DFT results

When H2 adsorbed on a full inhibitor layer of trichloro(propyl)silane (bound by Si(nPr)Cl3 + H* → SiC3H7Cl2* + HCl; 2.7 per nm²) on a-Al2O3 with an OH site density of 7.2 sites/nm² (1.11 nm² cell, gas at 10 Pa) is calculated with transition-state theory on r2SCAN+rVV10 (remark: this method missed its lab check on layers' densities and losses; one patch of a glass that a learned potential made; the slab has a lower form), the log10 of the equilibrium fractional coverage of the molecular (non-dissociated) precursor state at 250 °C, ignoring its reactions is -7.2.
We ran RPBE//rev-vdW-DF2 on tetragonal pentavanadium trisilicide (remark: not checked against measurements) and found that its harmonic formation free energy at 200 °C is -0.544 eV/atom, its harmonic formation free energy at 300 °C is -0.538 eV/atom and its harmonic formation free energy at 400 °C is -0.533 eV/atom.
When the gas-phase reaction Ru(MeCp)(dmpd) + H2 → Ru(dmpd)H + MeCpH (dmpd: 2,4-dimethylpentadienyl) is calculated with PBE0-D3(BJ), the magnitude of the imaginary vibrational frequency at the first-order saddle point is 922 1/cm, the H-H distance of the breaking bond at the TS is 1.344 angstrom, the breaking Ru-C bond length in the transition state is 2.414 angstrom, the interatomic distance between carbon and hydrogen in the transition state, for the bond that forms is 1.614 angstrom and the interatomic distance between ruthenium and hydrogen in the transition state, for the bond that forms is 1.621 angstrom.
When the reaction AlF2I* → AlF2* + I* on Al/Ir-terminated IrAl(110) is calculated with optB88-vdW//rev-vdW-DF2 (remark: the same calculation in rev-vdW-DF2 missed its lab check; a pose with a barely broken bond is lower; DFT didn't follow the whole path), the barrier height from the adsorbed reactant to the transition state is 0.05 eV.
We ran transition-state theory on r2SCAN+rVV10 (no better than guessing on published processes) on the initial uptake of tricarbonyl(trimethylenemethane)ruthenium after the inhibitor 3-hexyne (100 Pa; a full layer wherever it stays) on clean ruthenium (0001) versus OH-terminated amorphous Al2O3 (7.2 OH/nm²) (precursor at 10 Pa) (remark: this method missed its lab check on sticking probabilities; first steps on ideal surfaces, not a film's selectivity; one patch of a glass that a learned potential made; the limits are for a further step that takes 1 s or no time; the slab has a lower form; this approach missed its lab check on selectivity; uptake on Ru(0001) is rough) and found that its lower bound on the uptake rate on Ru(0001) relative to that on Al2O3 at 150 °C, as log10 is -13.4, its lower bound on the uptake rate on Ru(0001) relative to that on Al2O3 at 250 °C, as log10 is -10.8, its lower bound on the uptake rate on Ru(0001) relative to that on Al2O3 at 350 °C, as log10 is -8.9, its upper limit of the common logarithm of the uptake rate on Ru(0001) divided by that on Al2O3, 150 °C is -11.1, its upper limit of the common logarithm of the uptake rate on Ru(0001) divided by that on Al2O3, 250 °C is -8.8 and its upper limit of the common logarithm of the uptake rate on Ru(0001) divided by that on Al2O3, 350 °C is -5.9.
We ran RPBE on an ordered alloy with Sn on 1 of 8 Si sites in Si (Fd-3m) (neutral Si7Sn cell of symmetry P-43m) and found that its average cell edge a reduced to the host unit cell is 5.645 angstrom.
We ran RPBE on NiAl (CsCl prototype), Σ3 (112)[1-10] symmetric tilt grain boundary, Mg on Al site (one solute atom per 0.80 nm²) (remark: not checked against measurements) and found that its Rice-Wang ΔW_sep per solute, most favorable free-surface site on either side of the fracture (< 0 embrittling) is -0.61 eV.
We ran r2SCAN on a Zn atom (bonded to 4 O and 1 H; to 5 O without the defect; 2.03 Å from the defect) at an O vacancy holding two H (charge 0; as two H on metals; the missing O was bonded to 2 In and 1 Zn; nearest metals In at 2.0 Å, Zn at 2.3 Å, In at 2.4 Å, Ga at 2.8 Å and Ga at 3.4 Å) in amorphous oxide with a metal composition of In:Ga:Zn = 3:2:1 (remark: not checked against measurements; a learned potential made the glass; with the core hole its sign may differ) and found that its initial-state contribution to the Zn 1s binding energy shift from the average over Zn atoms in the defect-free film is 0.09 eV and its initial-state Zn 1s core-level shift (CLS) from the same atom's binding energy in the pristine structure is 0.71 eV.
When the dissociation of adsorbed CHCCCH2CHCO into adsorbed CHCCCH2CHC and O on Rh(211) is calculated with r2SCAN+rVV10//rev-vdW-DF2 (remark: the same calculation in rev-vdW-DF2 missed its lab check; the slab's lower magnetic state isn't used), the barrier height from the adsorbed reactant to the transition state is 0.78 eV.
When the Σ13 (31-40) twin boundary in WC-type TaN is calculated with r2SCAN (remark: not checked against measurements; a lower structure may exist), the GBE is 2.089 J m⁻² and the interface excess volume per area is 0.30 angstrom.
We ran PBEsol on polar orthorhombic (Pca21) Hf0.5Zr0.5O2 with Yb on 6.25% of the cation sites and compensating vacancies on 1.56% of the O sites (stress-free, one quasi-random Hf15Zr15Yb2O63 cell, uniform polarization reversal with the polar and spacer layers swapping roles) (remark: not checked against measurements) and found that its polarisation switching barrier is 47.3 meV per formula unit, its reaction energy of polarization switching, E_final − E_initial, without dopant rearrangement is 15.1 meV per formula unit and its P_s = ΔP/2 along the c axis is 49.6 μC/cm2.
We ran r2SCAN on an isolated [111] nanowire with a diameter of 1.33 nm, made of RuAl (ruthenium aluminide) (#221) (54 atoms per repeat, as Al27Ru27) and found that its proportion of bulk bonds up to 3.1 Å long missing from the unrelaxed as-cut structure is 19 % and its ratio of undercoordinated to total atoms N_uc/N_tot for the ideal bulk truncation is 56 %.
We ran harmonic transition-state theory on optB88-vdW//rev-vdW-DF2 on the elementary step CCHCHCHCC* → CCHCHCHC* + C* on Al3Sc(111) with mixed Al/Sc termination (remark: the same calculation in rev-vdW-DF2 missed its lab check on barriers; an adsorbed atom has sunk below the surface) and found that its log10 k_b (s⁻¹ per site, unit coverages) at 300 °C is 2.9.
When Fe on Zn's site in ZnInGaO4 (R3m) (ordered model, charge +1, 5 unpaired electrons) is calculated with HSE06 (remark: its small supercell probably lowers the symmetry), the nearest-neighbor Fe–O distance (3 O atoms) is 1.92 angstrom, the harmonic iron–oxygen stretch constant for the 3 closest oxygen atoms is 8.9 eV/Å², the interatomic distance r(Fe–O) to the 4th closest O atom is 1.92 angstrom, the bond-stretching force constant k between Fe and its 4th closest O atom is 7.4 eV/Å², the interatomic distance r(Fe–O) to the 5th closest O atom is 2.40 angstrom and the bond-stretching force constant k between Fe and its 5th closest O atom is -1.6 eV/Å².
We ran rev-vdW-DF2 on the reaction SiI3OCH(CH2N(CH3)2)(CH3)* → SiI2OCH(CH2N(CH3)2)(CH3)* + I* on Ni/Si-terminated NiSi(111) (remark: not checked against measurements) and found that its reaction energy at infinite separation of the adsorbed species is -1.52 eV.
When δ-SnAu (r2SCAN structure) is calculated with r2SCAN, the ⟨v_F⟩ is 12.6 ×10⁵ m/s.
When the dissociative (e,2e) reaction of gas-phase WClBr3 leading to neutral WClBr2 and the Br⁺ ion is calculated with PBE0-D3(BJ)//ωB97X-D3(BJ) (remark: not checked against measurements), the thermochemical threshold at 0 K is 15.04 eV.
When polar orthorhombic (Pca21) HfO2 with V on 6.25% of the cation sites and N on 3.12% of the anion sites (stress-free, one quasi-random Hf30V2O62N2 cell, uniform polarization reversal through the tetragonal structure) is calculated with r2SCAN+rVV10, the volume per cation site at the transition state is 33.30 Å^3 and the calculated band gap (at the transition state) is 2.3 eV.
When a Zn atom (bonded to 4 O; 2.94 Å from the defect) at an O vacancy holding one H (charge +1; as H on metal; the missing O was bonded to 1 Ga and 2 Zn; nearest metals Ga at 1.8 Å, Zn at 2.0 Å, Zn at 2.3 Å, Zn at 2.9 Å and Zn at 3.2 Å) in amorphous oxide with a metal composition of In:Ga:Zn = 5:1:3 is calculated with r2SCAN (remark: not checked against measurements; a learned potential made the glass; without the cell's charged background, about 0.2 eV higher per unit of positive charge; with the core hole its sign may differ), the initial-state contribution to the Zn 1s binding energy shift from the average over Zn atoms in the defect-free film is 0.49 eV and the initial-state Zn 1s core-level shift (CLS) from the same atom's binding energy in the pristine structure is 0.08 eV.
We ran r2SCAN+rVV10 on an unsupported (112) nanosheet comprising 8 cationic layers of t-ZrO2 (P42/nmc) (indexed on a 3.6 × 3.6 × 5.2 Å cell, with 1 H2O taken up on each face per 37 Å² cell) (remark: not checked against measurements; it may have no barrier to the lower form; only metastable) and found that its average bond length in cation layer 1 from the surface (averaged over both surfaces) is 2.089 angstrom, its average bond length in cation layer 2 from the surface (averaged over both surfaces) is 2.117 angstrom, its average bond length in cation layer 3 from the surface (averaged over both surfaces) is 2.175 angstrom and its average bond length in cation layer 4 from the surface (averaged over both surfaces) is 2.149 angstrom.
We ran r2SCAN+rVV10//rev-vdW-DF2 on the decomposition of chemisorbed or physisorbed SiF2 to surface-bound SiF and F on Si/Ti-terminated Ti5Si3(0001) (remark: not checked against measurements; run without spin, with rev-vdW-DF2's change with spin added; the program warned about an electronic state) and found that its reaction energy at infinite separation of the adsorbed species is -0.69 eV.
When the reaction Si-CH3 + HCl → Si-Cl + CH4 of one molecule with one Si-CH3 bond in hydrogenated amorphous silicon carbonitride (SiCN:H) with 39% H (modelled as Si36N22C28H54) (at the bond with the lowest transition state found) is calculated with r2SCAN+rVV10 (remark: barely checked against measurements; the glass is a bond-switching model; probably about 0.2 eV too low, to judge by coupled cluster on molecules; a higher saddle may lie on the way), the activation barrier ΔE‡ referenced to the molecule's most stable precursor state at the bond is 0.85 eV.
When an O atom (bonded to 3 Ga; 3.52 Å from the defect) at interstitial H (charge -1; as a hydroxyl; nearest metals Ga at 2.3 Å, Ga at 2.5 Å, Ga at 2.6 Å, Ga at 2.9 Å and Ga at 3.2 Å) in amorphous Ga2O3 is calculated with LAK on r2SCAN geometries (remark: such values missed their lab check; a learned potential made the glass; metals trap two of the electrons, and in HSE06 such forms are almost never as stable as charge +1; includes a lasting rearrangement of the glass), the NQCC C_Q for ¹⁷O is 5.18 MHz.
When one impact of a neutral 25 eV H atom on bare monoclinic HfO2(-111) (incident along the normal, aimed at a point 0.1 Å from the highest Hf atom, on a line that passes 1.69 Å from O at the top and 0.10 Å from Hf 0.9 Å below the top, slab at 0 K, depths below the host's highest atom, negative above it) is calculated with r2SCAN molecular dynamics (remark: one trajectory, not a mean), the kinetic energy of the projectile at t = 0.1 fs is 25.03 eV, the kinetic energy of the projectile at t = 1 fs is 25.08 eV, the kinetic energy of the projectile at t = 1.9 fs is 25.17 eV, the kinetic energy of the projectile at t = 2.9 fs is 24.87 eV, the kinetic energy of the projectile at t = 3.8 fs is 18.93 eV and the kinetic energy of the projectile at t = 4.7 fs is 0.68 eV.
We ran r2SCAN+rVV10 on one Hf atom on suspended single-layer h-BN with a 21.8° tilt GB made of 5-7 rings, B-B bonded (where it lands from above, in a periodic sheet of 96 atoms) (remark: the cell has a second, opposite boundary) and found that its HOMO energy relative to the vacuum level on the atom's side is -3.77 eV and its lowest unoccupied eigenvalue aligned to the electrostatic vacuum potential on the atom's side is -2.84 eV.
We ran ωB97M-V with measured sublimation enthalpies on the reaction Ir(EtCp)(chd)(g) + 29/2 O2(g) → Ir(s) + 13 CO2(g) + 11/2 H2(g) + 3 H2O(g) (chd: 1,3-cyclohexadiene) (remark: this method missed its lab check) and found that its heat of reaction at 298 K (ΔH) is -60.98 eV.
We ran optB88-vdW//rev-vdW-DF2 on loss of the cyclo-CCHCHCHCH ligand from Co(cyclo-CCHCHCHCH)(CO)2* to the Co(0001) surface, leaving Co(CO)2* (remark: this method puts whole depositions too far uphill) and found that its reaction energy at infinite separation of the adsorbed species is 0.63 eV.
We ran ωB97M-V without VV10//ωB97X-D3(BJ) on gaseous GaCl2(NH2) (name: amidodichlorogallium) and found that its permanent dipole moment is 2.50 D.
When CH3C* → CH3* + C* on the Si/Ti-terminated C54-TiSi2(131) surface (a < b < c) is calculated with RPBE//rev-vdW-DF2 (remark: not checked against measurements; the surface itself rearranges), the reaction energy at infinite separation of the adsorbed species is 0.65 eV.
When a Zn atom (bonded to 5 O; 3.19 Å from the defect) at an O vacancy (charge 0; the missing O was bonded to 3 Ga; nearest metals Ga at 1.4 Å, Ga at 1.6 Å, Ga at 2.3 Å, Zn at 3.2 Å and Ga at 3.3 Å) in amorphous GaZnO_x (Ga/Zn = 2/1) is calculated with HSE06 on r2SCAN geometries (remark: such values missed their lab check; a learned potential made the glass), the ⁶⁷Zn quadrupole coupling constant (C_Q) is -21.9 MHz.
When a Zn atom (bonded to 5 O at 2.04 to 2.17 Å) in amorphous In-Zn oxide (In:Zn = 1:3) (defect-free, quenched sample 3) is calculated with r2SCAN (remark: such values missed their lab check; a learned potential made the glass), the ⁶⁷Zn quadrupole coupling constant (C_Q) is 15.1 MHz and the η_Q is 0.83.
When the reaction iPr-dad* → CH3CH(CH3)NCHCH* + CH3CH(CH3)N* on Si-terminated NiSi2(111) (iPr-dad: 1,4-diisopropyl-1,4-diazabutadiene) is calculated with rev-vdW-DF2 (remark: this method missed its lab check), the barrier height from the adsorbed reactant to the transition state is 1.45 eV and the saddle-point energy with respect to the gaseous reactant is -1.23 eV.